Calculated properties

CdB$_{2}$F$_{8}$ in No. 15 by DFT-HSE06 → calculated least direct gap 8.24 eV, calculated band gap with spin-orbit coupling 8.24 eV
SnGe$_{2}$S$_{6}$ in No. 15 by DFT-HSE06 → calculated least direct gap 2.87 eV, calculated band gap with spin-orbit coupling 2.81 eV, calculated least direct gap with spin-orbit coupling 2.86 eV